First-principles data

Within PBEsol ΔSCF on r2SCAN+rVV10 geometries, an N atom (bonded to 2 C and Si) of intact adsorbed SiH3(NEt2) on bare (110) face of RuAl (adsorption density 1.00 nm⁻²) (remark: its lab check passed, but had no case like this; at best metastable, as a reacted form is lower) is found to have a N 1s core-electron binding energy (CEBE) from EF on a scale anchored to one measured line of 398.70 eV. The reaction O-H* + O-WF5* → (O)2WF4* + HF (later ligand exchange; following O-H* + WF6 → O-WF5* + HF; the grafted W is bonded to one O of the surface) on amorphous SiO2 surface with an OH density of 4.1 nm⁻² (slab model with a 1.45 nm² lateral cell) was studied in transition-state theory on r2SCAN+rVV10 (remark: this method missed its lab check on barriers; one patch of a glass that a learned potential made), where its log10 of the rate coefficient for crossing the barrier, in s⁻¹, at 100 °C equals -0.3, its log10 of the rate coefficient for crossing the barrier, in s⁻¹, at 200 °C equals 2.0, its log10 of the rate coefficient for crossing the barrier, in s⁻¹, at 300 °C equals 3.4 and its log10 of the rate coefficient for crossing the barrier, in s⁻¹, at 400 °C equals 4.5. Within harmonic transition-state theory on rev-vdW-DF2, the reaction RuO(cymene)* → RuO* + cymene* on Ru(0001) (cymene: p-cymene) (remark: this method missed its lab check on barriers; only an estimate, as no saddle converged) is found to have a log10 k_fwd (s⁻¹) at 200 °C of -1.1, a log10 k_fwd (s⁻¹) at 300 °C of 1.4, a log10 k_fwd (s⁻¹) at 400 °C of 3.3 and a common logarithm of the rate constant of the back reaction in s⁻¹ per site, at 300 °C and unit coverages of -2.5. A C atom (in C4H13N2Si; bonded to 3 H and N; C-N 1.49 Å; one of 3 alike) of reacted SiH(NMe2)3 (split into C4H13N2Si (on Si) and C2H6N (on Si)) on p(2×2) asymmetric-dimer reconstruction of clean Si(100) (adsorption density 0.85 nm⁻²) was studied in r2SCAN ΔSCF on r2SCAN+rVV10 geometries (remark: not checked against measurements; other products may be lower), where its C 1s XPS chemical shift vs. gas-phase SiH[N(CH3)2]3 (C bonded to 3 H and N) equals 0.35 eV, its C 1s core-level shift in the initial-state approximation, referenced to C bonded to 3 H and N in gaseous HSi(NMe2)3 equals 2.11 eV and its final-state (screening) part of the C 1s shift (relative to C bonded to 3 H and N in gaseous SiH(NMe2)3) equals -1.76 eV. Within LAK on r2SCAN geometries, an In atom (bonded to 5 O; 3.66 Å from the defect) at an O vacancy (charge 0; the missing O was bonded to 2 In and 2 Zn; nearest metals In at 1.5 Å, Zn at 2.3 Å, In at 2.3 Å, Zn at 3.3 Å and Ga at 3.4 Å) in low-density a-InGaZnO4 model with ρ = 5.24 g·cm⁻³ (remark: such values missed their lab check, which had only other elements; a learned potential made the glass) is found to have a C_Q(¹¹⁵In) of 180 MHz. Within HSE, a H_i-Sr_Hf pair in monoclinic hafnium dioxide in P21/c, no. 14 (overall spin moment 1 μB when the defect charge is -2, 0 μB when it is -3) (remark: one charge is never the lowest (negative U); the pair isn't bound at some charges; one vibration describes it poorly; the host also self-traps holes; such values missed their lab check) is found to have a free-to-bound emission linewidth at 0 K (hole capture in charge state -3) of 0.49 eV. Within LDA on r2SCAN+rVV10 geometries, a shorted capacitor of tetragonal (P4mm) KNbO3 (001) between SrO-ended SrVO3(001) electrodes (17 cation planes thick, ending in NbO2, cubic perovskite SrVO3 strained to fit the film, abrupt single-domain model) (remark: the same calculation in r2SCAN+rVV10 missed its lab check; sensitive to the k-mesh; carriers spilled into the film in r2SCAN+rVV10, so barriers and fields reflect a pinned band edge, not the interface; includes any change in the interface's bonding) is found to have an n-type Schottky barrier for P away from the electrode relative to P toward it of 0.12 eV. perovskite-phase SrTiO3 with 1 titanium substituted for strontium and 1 strontium vacancy for every 8 formula units (min-energy config. found, stress = 0, SG Pm, axes apc ≤ bpc ≤ cpc) was studied in LDA (remark: not checked against measurements; functionals give different space groups), where its a-axis length equals 3.810 angstrom, its lattice parameter b equals 3.821 angstrom, its lattice constant c equals 3.907 angstrom, its formula-unit volume equals 56.85 Å3, its average bond angle at anions shared by neighboring octahedra equals 162.1 deg and its maximum angular distortion of the unit cell from 90° equals 1.2 deg. Within B3LYP-D4/C-PCM with no outer waters, the water-solvated [Ta(SO4)2(OH)(H2O)3] complex (dodecahedral, singlet, ligand bound by 4 sulfuryl O; ligand, in any protonation state: sulfate) is found to have an internuclear distance between the most positively charged H and the O bonded to it of 0.974 angstrom, a ZPVE of 331.3 kJ/mol and a CN_Ta of 8. F-covered Cu(110) at a coverage of 16.7 F atoms/nm², starting from the clean surface (periodic surface cell, 0.72 nm² in area) was studied in r2SCAN+rVV10 (remark: a rebuilt layer, which a real surface needn't reach), where its mean atoms-in-molecules (AIM) charge on added F attached to 3 Cu and sitting more than 0.6 Å below the highest of them equals -0.72 e and its mean fluorine–copper bond length for added fluorine that is 3-fold coordinated by copper and sits over 0.6 Å below at least one of those atoms equals 2.027 angstrom. the aqueous cleavage of the Si-Si bond of SiH2-Si on an edge of a ten-atom cage cut from silicon and capped with H, as on a (100) face (a cluster model of silicon) by water (3 further explicit waters, in pure water, an alternative to the lowest path found, associative path) was studied in LC-ωPBE-D3(BJ)/SMD//B3LYP-D4 (remark: this method missed its lab check; rough, as a constrained structure stands in for a saddle), where its largest free energy barrier at 25 °C measured from the reactants or any preceding minimum equals 149.2 kJ/mol. A Hf atom (in C3H9HfO3; bonded to 3 O, and to 4 N of the surface) of the adsorbed product of the step N-H* + Hf(OMe)4 → N-Hf(OMe)3* + MeOH on β-Si3N4 (0001) facet functionalized with NH2 at 6.0/nm² and NH at 6.0/nm² (adsorption density 0.67 nm⁻²) was studied in HSE06 ΔSCF on r2SCAN+rVV10 geometries (remark: its lab check passed, but had no case like this; its calibration, in a metal, may not carry over; the product may have lower forms; less sure for a transition metal in a compound), where its hafnium 4f7/2 ionisation energy referred to the adsorbate-free surface's vacuum level after calibration against a single measured line equals 19.52 eV. the splitting of adsorbed C2H5 into adsorbed C2H4 and one hydrogen adatom on the silicon-terminated (210) face of TiSi (axis lengths b < c < a) was studied in optB88-vdW//rev-vdW-DF2 (remark: the same calculation in rev-vdW-DF2 missed its lab check), where its activation energy from the adsorbed reactant equals 0.65 eV. Ni-substituted NiSi2(111) (Si-terminated, one Si → Ni, site depth 1.4 Å) was studied in rev-vdW-DF2 (remark: this method missed its lab check on pure metals), where its substitutional formation energy referenced to ferromagnetic solid Ni and to solid Si equals -0.09 eV and its seg. energy (ref. like site at depth 4.6 Å, negative favors this site) equals 0.37 eV. Within rev-vdW-DF2, a parallel bilayer of CdI2-type ZnCl2 on H-MoTe2 in AbA BcA stacking (sites lettered from the bottom, anions in capitals, strained to a common lattice) (remark: not checked against measurements; sensitive to the choice of valence shells) is found to have a vertical separation between the closest atomic planes of neighboring layers of 3.350 angstrom. Within PBEsol ΔSCF on r2SCAN+rVV10 geometries, a surface Rh atom (bonded to 9 Rh, and to Si of the adsorbate; 0.1 Å above the adsorbate-free surface's top heavy atom; one of 2 alike) beside reacted SiH2I2 (split into SiH (on Rh), H (on Rh) and 2 × I (on Rh)) on clean Rh(111) surface (adsorption density 1.01 nm⁻²) (remark: its lab check passed, but had no case like this; other products may be lower) is found to have a Rh 3d5/2 core-electron binding energy (CEBE) from EF on a scale anchored to one measured line of 306.79 eV and a Rh 3d5/2 binding energy shift relative to the substrate peak of -0.43 eV. Within ωB97M-V//ωB97X-D3(BJ), the unimolecular decomposition of the isolated NiBr(NH2) cation to NiBr + NH2⁺ (remark: not checked against measurements; a ground state's spin is unsure; spin-contaminated) is found to have an energy change on dissociation at 0 K of 4.66 eV. Within r²SCAN, half-Heusler MgAuSn (remark: not checked against measurements) is found to have a ballistic conductance per unit area across the (001) plane of 0.624 ×10¹⁵ S/m², a ballistic conductance per unit area across the (110) plane of 0.613 ×10¹⁵ S/m², a ballistic conductance per unit area across the (111) plane of 0.636 ×10¹⁵ S/m² and a ⟨G/A⟩ in the ballistic limit, averaged over all plane normals of 0.625 ×10¹⁵ S/m². interstitial O at the (211) twin grain boundary in C11b WSi2 (A = 0.85 nm² per solute) was studied in r²SCAN (remark: not checked against measurements), where its change in Griffith work of interfacial separation per solute atom (Rice-Wang, negative if embrittling), solute at the energetically preferred site on either fracture surface equals -3.15 eV, its change in work of separation per unit area (solute at its most stable site on either fracture surface) equals -0.59 J m-2 and its surface segregation energy from an interstitial site in bulk WSi2, solute at its most stable site on either fracture surface (negative if bound) equals -5.43 eV. the reaction Ti(N(CH3)2)2* → Ti(N(CH3)2)* + N(CH3)2* on Al-terminated γ-TiAl(110) was studied in RPBE//rev-vdW-DF2 (remark: this method puts whole depositions too far uphill; may include the slab's own magnetism), where its reaction energy with each species adsorbed separately equals 0.71 eV. Within r2SCAN+rVV10, Ta single atom + V_S(top) + V_S(bottom), nearest pair, in free-standing 1T-SnS2 monolayer (remark: not checked against measurements; a lower state that displaces an atom of the sheet isn't counted) is found to have a trans-sheet penetration energy barrier measured from the deepest adsorption or binding site of 1.25 eV. the reaction Pt(cod)* → Pt(cyclo[CH2CH2CHCHCH2CHCHCH])* + H* on Si-terminated PtSi(011) (axes b < a < c) (cod: 1,5-cyclooctadiene) was studied in harmonic transition-state theory on optB88-vdW//rev-vdW-DF2 (remark: the same calculation in rev-vdW-DF2 missed its lab check on barriers), where its log10 k_fwd (s⁻¹) at 200 °C equals 2.2, its log10 k_fwd (s⁻¹) at 300 °C equals 3.9, its log10 k_fwd (s⁻¹) at 400 °C equals 5.2 and its common logarithm of the rate constant of the back reaction in s⁻¹ per site, at 300 °C and unit coverages equals -1.1. Si-terminated hexagonal MoSi2(10-11) with adsorbed C2H6 was studied in rev-vdW-DF2, where its ZPE change on adsorption equals 0.01 eV, its adsorbate net charge from Bader charge analysis equals -0.03 e, its Δφ on adsorption at 1.07 nm² per adsorbate equals -0.08 eV and its highest-frequency harmonic mode of the adsorbate equals 3008 cm-1. B on Ga's site next to interstitial N in wurtzite GaN in P63mc (charge +2, spin 1/2, about Cs symmetry, nucleus: Ga with 4 N at 1.91 to 2.00 Å, 2.78 Å from the atom with the most spin, mean of 4 alike) was studied in r2SCAN on HSE06 geometries, where its nuclear quadrupole coupling constant (NQCC) of gallium-69 equals 30.6 MHz and its N↑ − N↓ in the atom's Voronoi cell equals 0.022 electrons.